TiWTc in No. 63 by Meep, on r²SCAN => WGP ER (λ = 248 nm) 33.8 dB, WGP transmission T (λ = 248 nm) 56 %
Sc4CS2 in No. 65, (110) face by r²SCAN => surface energy 1.22 J/m^2
Na3NdBr6 in No. 148 by r²SCAN+rVV10 => bulk modulus K 15 GPa
Cu2CdSnTe2Se2 in No. 42 by Boltzmann equation in r²SCAN (remark: without scattering by electrons) => lattice thermal conductivity anisotropy ratio κ_max/κ_min at 300 K (BTE, r2SCAN) 1.22, lowest directional κ_L at 300 K (r2SCAN, phonon BTE) 3.64 W/mK, average κ_L (r2SCAN, 300 K) 4.13 W/mK
TaMn3 in No. 156, (10-10) face by r²SCAN => surface energy 2.27 J/m^2
HgGa4As4S in No. 8 by r²SCAN, static, by perturbation theory => static Kurtz–Perry effective NLO coefficient d_KP 109.79 pm/V, max. static d_eff (all polarizations parallel) 162.78 pm/V
MnCoB in Fmmm, (110) surface by r²SCAN => surface energy 2.51 J/m^2
Ti4Al3 in No. 191, (20-21) face by r²SCAN => surface energy 2.03 J/m^2